First-principles data

With LDA on rescaled PBEsol geometries, we obtain for a large single-layer 2D island on the (0001) terrace of titanium (P6₃/mmc, #194) (no reconstruction, 2D Wulff construction at 0 K, edges: close-packed steps alternating A and B, and the open step parallel to [11̄00]) (remark: the same calculation in r2SCAN+rVV10 missed its lab check) an island aspect ratio (maximum width/minimum width) of 1.15, a fraction of the island perimeter formed by the alternating close-packed A and B steps of 100 % and a fraction of the island perimeter made up of open steps along [11̄00] of 0.0 %.